Computed values

## baddeleyite-type hafnia, complex of a scandium-for-hafnium substitution and an aluminum-for-hafnium substitution, charge -1, spin 1/2, about C1 symmetry, nucleus: Sc with 7 O at 2.04 to 2.76 Å, part of the defect, 2.76 Å from the atom with the most spin
r2SCAN on HSE06 geometries results
remark: this charge is never the stable one
net spin on the atom (in its Voronoi cell): 0.006 electrons

## 4H-silicon carbide, complex of a carbon vacancy defect and a vanadium-for-silicon substitution, 4H polytype, charge +1, spin 1, on the hexagonal site of C and the hexagonal site of Si, about C3v symmetry, nucleus: Si with 4 C at 1.88 to 1.91 Å, 5.23 Å from the atom with the most spin, mean of 6 alike
PBEsol on HSE06 geometries results
net spin on the atom (in its Voronoi cell): 0.006 electrons